* WRu₃O₈ (Pmmm): DFT-LDA N(E) within ~0.4 eV of E_F 0.743 states/eV per atom
* TaW₃Si₈ (Pmmm), +1% biaxial strain in the (001) plane: DFT (PBEsol) N(E) within ~0.4 eV of E_F 0.211 states/eV per atom, E_strain 3.978 meV atom⁻¹, mean in-plane stress σ_∥ (positive = tensile) 4.576 GPa